Computed values

At the r2SCAN meta-GGA level, the V_Ni–F complex in cubic NiSi2 (#225) (remark: not checked against measurements) shows a base-10 logarithm of the number of vacancies per host atom needed to bind half of the fluorine atoms at 100 °C of -13.8, a base-10 logarithm of the number of vacancies per host atom needed to bind half of the fluorine atoms at 400 °C of -8.3 and a base-10 logarithm of the number of vacancies per host atom needed to bind half of the fluorine atoms at 800 °C of -5.7. At the PBEsol on rescaled r²SCAN geometries level, the V_Ti–F complex in hexagonal Ti2AlC (#194) (remark: not checked against measurements; the lone vacancy reconstructs, with one Al atom moved from its own site to a site of Ti) shows a base-10 logarithm of the number of vacancies per host atom needed to bind half of the fluorine atoms at 100 °C of -24.1, a base-10 logarithm of the number of vacancies per host atom needed to bind half of the fluorine atoms at 400 °C of -13.4 and a base-10 logarithm of the number of vacancies per host atom needed to bind half of the fluorine atoms at 800 °C of -8.4. According to PBEsol on rescaled r²SCAN geometries, the V_N–F complex in tetragonal Nb4N3 (#139) (energetically most favorable N site) (remark: not checked against measurements; the lowest interstitial has a host atom off its site, which may take a high barrier to reach) has a base-10 logarithm of the number of vacancies per host atom needed to bind half of the fluorine atoms at 100 °C of -13.0, a base-10 logarithm of the number of vacancies per host atom needed to bind half of the fluorine atoms at 400 °C of -7.1 and a base-10 logarithm of the number of vacancies per host atom needed to bind half of the fluorine atoms at 800 °C of -4.4.